Simulation summary

DFT-r2SCAN gives Mo substituting for Ir at the Σ5 (310)[001] symmetric tilt grain boundary in CsCl-type IrAl (substituting for Ir 2.1 Å from the boundary plane, one solute atom per 0.85 nm²) (remark: not checked against measurements) a segregation energy relative to a substitutional site in bulk IrAl (negative = favorable segregation) of 0.98 eV.